DFT results

crystal  symmetry  system  method  remark  result
ordered HfS0.5Se1.5  Pm  -  MACE-MPA-0+D3(BJ) (machine-learned potential)  -  bulk elastic modulus 36 GPa
Ir1 Pt1 Si2  Pmn21  (100) surface, d_slab = 3.5 Å  DFT-r2SCAN  -  mean NN distance 2.368 Å; z_max − z_min of the slab's atomic positions 2.417 Å; shortest interatomic contact 2.368 Å
ordered Cd0.75Zn0.25O  C2/m  (010) surface, d_slab = 4.9 Å  r2SCAN0+D4  doubtful: the step to a band edge, which was taken from another method's bands, may not hold here  IP 5.38 eV
Ge1 Mg1 O3  C2/m  (100) surface, d_slab = 18.5 Å  DFT-r2SCAN  doubtful: it includes the strain energy of another functional's geometry  surface energy per unit area 0.45 J m⁻²
Se1 Sn1 Te3 W1  C2/m  -  PET-OMAD-S (machine-learned potential)  doubtful: it relaxed to a cell whose proportions differ from the given one's by over 8%  cell volume per atom 30.7 A^3/atom
ordered Ge0.5Si0.5O2  Cmmm  (100) surface, d_slab = 9.2 Å  TPSS  -  IP 7.84 eV
ZnGeN2  P3m1  -  DFT-PBE  -  a-axis lattice constant 3.214 Å; c-axis length 5.357 Å
AgCuF4  P21/c  -  DFT (LDA)  -  average DOS within approximately ±0.4 eV of the Fermi level 0.618 states/eV per atom